Relaxed structures from a DFT study of an ordered monolayer of the carboxylic acid C13H23F3O2 (R-COOH → RCOO* + ½ H2, R = 12,12,12-trifluorododecyl) on bare Mo(110)

They can include metastable forms, forms that only their symmetry keeps from distorting, and reference structures, such as a clean host or a free molecule. Many lattices were held, and may come from another functional. Learned potentials proposed many of the starting structures, and made any amorphous part.

A slab (13 C, 3 F, 22 H, 16 Mo and 2 O atoms), relaxed in rev-vdW-DF2 with the first 8 atoms held:
56
Lattice="-5.4456 0 0 -0.9076 -5.1342 0 0 0 42" pbc="T T F"
Mo -5.446 -3.851 1
Mo -2.723 -3.851 1
Mo -3.63 -1.284 1
Mo -0.908 -1.284 1
Mo -4.538 -2.567 3.223
Mo -1.815 -2.567 3.223
Mo -2.723 0 3.223
Mo 0 0 3.223
Mo -3.603 -1.274 5.444
Mo -0.906 -1.297 5.433
Mo -5.458 -3.843 5.472
Mo -2.73 -3.836 5.479
Mo -4.567 -2.545 7.633
Mo -2.745 -0.055 7.619
Mo -0.079 -0.038 7.586
Mo -1.816 -2.578 7.697
O -4.42 -3.941 9.253
O -1.32 -3.906 9.341
C -5.577 -3.219 9.551
H -1.334 -0.85 10.304
C -5.493 -2.49 10.871
H -4.542 -1.927 10.879
H -2.154 -2.121 11.229
C -1.212 -1.547 11.157
H -5.421 -3.26 11.667
H -2.938 -4.096 11.802
C -0.984 -0.739 12.432
H -5.43 -0.262 12.38
C -2.939 -4.786 12.667
H -3.042 -0.106 12.691
H -0.949 -1.419 13.306
H -3.61 -2.144 13.38
C -2.696 -4.016 13.965
H -1.664 -3.611 13.96
H -4.716 -3.269 14.175
C -3.68 -2.875 14.207
H -2.737 -4.721 14.818
H -4.319 -0.248 15.011
C -3.456 -2.166 15.542
H -2.416 -1.785 15.589
H -5.469 -1.395 15.704
C -4.432 -1.018 15.798
H -3.54 -2.903 16.363
H -5.948 -3.525 16.819
H -1.739 -4.738 17.188
C -4.26 -0.385 17.179
H -4.137 -5.132 17.289
C -6.17 -4.399 17.457
H -4.37 -1.171 17.947
F -1.423 -1.74 18.515
C -0.706 -3.987 18.932
F -2.97 -3.222 18.995
H -5.152 -3.649 19.24
C -1.662 -2.876 19.253
H -0.982 -4.84 19.574
F -1.611 -2.501 20.565
